Calculated properties

crystal; symmetry; case; method; result; expt.
CsH2I; Pmmn; sulfur-for-iodine substitution, 1 in 8; hybrid DFT (HSE06); "computed width of the largest electronic gap close to EF 2.844 eV; computed E_gap (HOMO-LUMO) 1.959 eV; net spin magnetisation per cell 1 μ_B; maximum local spin moment 0.511 μ_B"; -
PbMgF6; R-3; tin-for-lead substitution, 1 in 4; hybrid DFT (HSE06); "computed width of the largest electronic gap close to EF 5.615 eV; computed E_gap (HOMO-LUMO) 5.615 eV"; -
monoclinic CaGe2O5; -; -; HSE12; "computed width of the largest electronic gap close to EF 5.256 eV; computed E_gap (HOMO-LUMO) 5.256 eV"; -
SbFeO2F2; C2/c; -; DFT (PBEsol); "computed width of the largest electronic gap close to EF 0.570 eV; computed E_gap (HOMO-LUMO) 0.570 eV"; -
Sb2S3; -; sheet; r²SCAN+rVV10; "computed width of the largest electronic gap close to EF 1.578 eV; computed E_gap (HOMO-LUMO) 1.578 eV"; -
Zn2HgTe3; C2; silver-for-mercury substitution, 1 in 4; DFT (r2SCAN); "computed width of the largest electronic gap close to EF 0.511 eV; computed E_gap (HOMO-LUMO) 0.000 eV"; -
chalcopyrite cadmium tin arsenide; -; magnesium-for-cadmium substitution, 1 in 8; hybrid DFT (HSE06); "computed width of the largest electronic gap close to EF 0.353 eV; computed E_gap (HOMO-LUMO) 0.353 eV"; undoped CdSnAs2 (chalcopyrite, I-42d): band gap = 0.26 eV (0 K)
HgCd2MgS4; Pm; -; MS1; "computed width of the largest electronic gap close to EF 1.490 eV; computed E_gap (HOMO-LUMO) 1.490 eV"; -